At the r2SCAN+D3(BJ) level, Hf substituting for Y in CsYZnTe3 in Cmcm (1 in 6) (remark: doubtful: it includes the strain energy of another functional's geometry) shows a substitution energy of 2.9 eV.
According to PET-OMat-S (machine-learned potential), As substituting for Se (site 3 of 5) in Mo3VSe7Te in Cm (1 in 28) (remark: doubtful: it includes the strain energy of another functional's geometry) has a substitution energy of 1.3 eV.
According to DFT-HSE06, O-site N (next to 2 Cd, 2 Mg and 2 Zn) in Zn2CdMgO4 in Cmmm (1/16 substitution) (remark: doubtful: it includes the strain energy of another functional's geometry) has a substitution energy of 5.3 eV.
According to DFT-PBEsol, Al-site Sn in AlSm3C in Pm-3m (1/8 substitution) has a substitution energy of -1.7 eV.
At the DFT-PBEsol level, Al-site Ge in AlPtRh2 in I-4m2 (1/8 substitution) shows a substitution energy of 1.2 eV.
At the SevenNet-0 (machine-learned potential) level, Gd-site La (18-fold site) in Ni12Gd2As7 in P-6 (1/4 substitution) shows a substitution energy of 0.2 eV.
At the DFT-PBEsol level, Cu-site Pb (6-fold site) in Cu4CaP2 in R-3m (1/16 substitution) shows a substitution energy of 2.7 eV.
At the PET-MAD-S 1.6 (machine-learned potential) level, Cu substituting for Ag in MgIrAgIn in F-43m (1 in 8) shows a substitution energy of 0.1 eV.
At the DFT-PBEsol level, Si-site As (next to 3 Co and 6 Zr) in CoZrSi in P2_1/m (1/12 substitution) shows a substitution energy of -0.4 eV.
At the MACE-MPA-0 (machine-learned potential) level, O-site Si (6-fold site) in hexagonal lanthanum(III) oxide (1/18 substitution) shows a substitution energy of 7.6 eV.
At the DFT-r2SCAN level, Sb-site P in CdSb2 in P-3m1 (1/18 substitution) shows a substitution energy of 0.4 eV.
At the PET-OMAD-S (machine-learned potential) level, As-site P (site 2 of 4) in Al3Ga2InAs6 in R3 (1/24 substitution) shows a substitution energy of -0.2 eV.
According to DFT-HSE06, Pb-site Sn (site 3 of 3) in Cd4Pb3S5Se2 in P1 (1/6 substitution) (remark: doubtful: it includes the strain energy of another functional's geometry) has a substitution energy of 0.4 eV.
At the DFT-HSE06 level, Sc-site Lu in L21 GaCu2Sc (1/8 substitution) shows a substitution energy of 0.3 eV.
According to r2SCAN-L, As-site P in Pd3As in P1 (1/8 substitution) (remark: doubtful: it includes the strain energy of another functional's geometry) has a substitution energy of -0.3 eV.
At the BLYP level, Cu-site Zn in Hg2CuBSe4 in I-4 (1/5 substitution) (remark: doubtful: it includes the strain energy of another functional's geometry) shows a substitution energy of -0.6 eV.